Computed values

* Si substituting for Al at the Σ5 (310)[001] symmetric tilt grain boundary in θ-CuAl2, substituting for Al 2.3 Å from the boundary plane, one solute atom per 0.91 nm²: r2SCAN (remark: not checked against measurements) energy change on moving the solute from a substitutional site in bulk CuAl<sub>2</sub> to the segregation site 0.02 eV